DFT results

## C5H7NO5S (P21/c)
r²SCAN+rVV10 results
E_hull: 295 meV per atom
crystal binding energy relative to isolated atoms: 4.54 eV atom⁻¹
ρ: 1.74 g cm⁻³

## hexagonal Sc3AgAl3Si2 (scandium silver aluminum silicide) (P-62m)
r²SCAN results
CIELAB lightness: 78
CIE a*: 0.00
CIE b*: -1
C* (CIELAB color): 1

## triclinic MnFe3Nb8O24 (manganese iron niobium oxide) (P1)
r²SCAN+U results
average Bader charge of Mn: 1.63 e
average Bader charge of Fe: 1.56 e
average Bader charge of Nb: 2.84 e
average Bader charge of O: -1.21 e

## orthorhombic Ba-Zn-Sn compound Ba2ZnSn3 (Fmmm)
r²SCAN results
density of states at the Fermi level: 0.45 per eV per atom